1. RhSF [P21/c]: DFT-HSE06 calculated band gap 1.59 eV
2. CsBe2PH2 [Cmcm, no. 63]: DFT-r2SCAN calculated band gap 2.84 eV
3. RbPr(CO3)2 [C2/c, no. 15]: DFT-HSE06 (remark: 4f levels left out) calculated band gap 5.98 eV
4. ThSn2O6 [C2/m]: DFT-HSE06 calculated band gap 4.56 eV
5. C12H32Cl2MgN4O6 [P-1, no. 2]: r2SCAN+rVV10 calculated band gap 4.81 eV
6. NiMnN2 [I-42d, no. 122]: DFT-HSE06 calculated band gap 0.00 eV
7. RbNi(CN)2Cl [I4/mmm, no. 139]: DFT-r2SCAN calculated band gap 2.07 eV
8. ordered La3GeTe1.5Se0.5 [C2/m, no. 12]: DFT-HSE06 calculated band gap 0.00 eV